a-InGaZnO4 at a low density of 4.75 g/cm³, 11 non-hydroxyl O atoms (those within 4 Å of the defect) at interstitial H (charge -1; as a hydroxyl; nearest metals Ga at 2.4 Å, In at 2.5 Å, Zn at 2.7 Å, In at 2.9 Å and In at 3.0 Å); DFT-r2SCAN (remark: not checked against measurements; a learned potential made the glass; metals trap two of the electrons, and in HSE06 such forms are almost never as stable as charge +1; without the cell's charged background, about 0.2 eV higher per unit of positive charge); average initial-state O 1s core-level binding energy shift relative to the same atoms in the defect-free structure -0.14 eV